Calculated properties

| compound | symmetry | case | functional | result |
|---|---|---|---|---|
| tetragonal Zn2C(0 0 1) surface | #136 | 6.6 Å slab | r2SCAN meta-GGA | mean distance to the nearest neighbour 1.953 Å; distance between the film's outermost nuclei 4.715 Å; shortest distance between two atoms 1.896 Å |
| MnP-type NiSi(1 0 0) surface | - | 7.7 Å slab | GGA-PBE | mean distance to the nearest neighbour 2.284 Å; distance between the film's outermost nuclei 6.742 Å; shortest distance between two atoms 2.249 Å |
| trigonal CdHg2S3(11-20) surface | #156 | 8.5 Å slab | GGA-PBE | mean distance to the nearest neighbour 2.509 Å; distance between the film's outermost nuclei 6.816 Å; shortest distance between two atoms 2.498 Å |
| orthorhombic In3P2Sb(0 1 0) surface | #44 | 12.9 Å slab | GGA-PBEsol | mean distance to the nearest neighbour 2.579 Å; distance between the film's outermost nuclei 11.27 Å; shortest distance between two atoms 2.535 Å |
| tetragonal RbCuTe(1 0 0) surface | #129 | 7.1 Å slab | GGA-PBE | mean distance to the nearest neighbour 2.881 Å; distance between the film's outermost nuclei 5.336 Å; shortest distance between two atoms 2.603 Å |
| orthorhombic W2MoSi6(1 1 0) surface | #69 | 5.9 Å slab | GGA-PBE | mean distance to the nearest neighbour 2.433 Å; distance between the film's outermost nuclei 5.481 Å; shortest distance between two atoms 2.328 Å |
| Föppl-structure LiO(11-20) surface | - | 6.3 Å slab | GGA-PBE | mean distance to the nearest neighbour 1.739 Å; distance between the film's outermost nuclei 4.885 Å; shortest distance between two atoms 1.539 Å |
| hexagonal ordered Ta0.5Nb0.5P(11-20) surface | #187 | 9.9 Å slab | GGA-PBEsol | mean distance to the nearest neighbour 2.480 Å; distance between the film's outermost nuclei 8.264 Å; shortest distance between two atoms 2.439 Å |
| L12 Pd3Sn(1 1 1) surface | - | 4.7 Å slab | GGA-PBE | mean distance to the nearest neighbour 2.798 Å; distance between the film's outermost nuclei 2.328 Å; shortest distance between two atoms 2.792 Å |
| HfPt3S3Te5 | - | two-dimensional crystal | GGA-PBEsol | mean distance to the nearest neighbour 2.523 Å; height between the outermost atoms 3.516 Å; lattice constant a 3.749 Å; lattice constant b 12.87 Å; mean distance from Te to its 3 nearest neighbours 2.713 Å |
| demicheleite-(I) (BiSI) | - | (0 1 0) slab, 6.2 Å slab | GGA-PBEsol | mean distance to the nearest neighbour 2.710 Å; distance between the film's outermost nuclei 4.302 Å; shortest distance between two atoms 2.413 Å |
| orthorhombic ordered Ni2Ge0.5Si0.5(0 1 0) surface | #31 | 15.0 Å slab | GGA-PBEsol | mean distance to the nearest neighbour 2.310 Å; distance between the film's outermost nuclei 14.38 Å; shortest distance between two atoms 2.151 Å |
| wurtzite AlAs(10-10) surface | - | 3.5 Å slab | GGA-PBE | mean distance to the nearest neighbour 2.424 Å; distance between the film's outermost nuclei 1.764 Å; shortest distance between two atoms 2.424 Å |
| orthorhombic TiCoSi(0 0 1) surface | #62 | 3.4 Å slab | GGA-PBE | mean distance to the nearest neighbour 2.344 Å; distance between the film's outermost nuclei 2.030 Å; shortest distance between two atoms 2.228 Å |
| δ′-NbN(11-20) surface | - | 10.4 Å slab | GGA-PBE | mean distance to the nearest neighbour 2.134 Å; distance between the film's outermost nuclei 8.913 Å; shortest distance between two atoms 2.026 Å |
| tetragonal HfTaNbC3(1 1 0) surface | #107 | 6.8 Å slab | GGA-PBE | mean distance to the nearest neighbour 2.187 Å; distance between the film's outermost nuclei 4.631 Å; shortest distance between two atoms 2.087 Å |